Within r2SCAN+rVV10, CdSn₅S₆ in Pm (ε_biax = +1.5% in the (010) plane, all other strains zero) is found to have a mean nearest-neighbour distance of 2.620 angstrom, a shortest center-to-vertex distance in the S coordination polyhedron of 2.563 angstrom and a maximum distance from S to its first-shell neighbors of 3.329 angstrom.

3R-WS2 in R3m (+3.6% shear strain between [1-100] and [0001]) was studied in PBE+D3(BJ), where its mean nearest-neighbour distance equals 2.404 angstrom, its shortest center-to-vertex distance in the S coordination polyhedron equals 2.404 angstrom and its maximum distance from S to its first-shell neighbors equals 2.411 angstrom.